Computed values

GGA-PBE gives Y3AlO6 in Cm a volume per atom of 14.9 Å^3/atom. Tersoff (force field) gives ordered Si₀.₅Ge₀.₅ in P-6m2 ((0001) biaxial strain, ε = +1.6%) an energy difference ΔE with respect to the unstrained lattice of 6.634 meV/atom and an avg. in-plane stress (+ = tension) of 3.047 GPa.